With r2SCAN, we obtain for tetragonal Hf3Pd4Bi4 (space group I-42m) a gap slope with pressure of 21.1 meV/GPa, a calculated gap slope with log volume of -2.17 eV, a calculated least direct gap slope with log volume of -2.90 eV and a hydrostatic bulk modulus of 103 GPa.
Calculations on orthorhombic Ti2GeO6 (space group Ibam) with r2SCAN yield a mean Bader charge (Ti) of 2.31 e, a mean Bader charge (Ge) of 2.57 e and a mean Bader charge (O) of -1.20 e.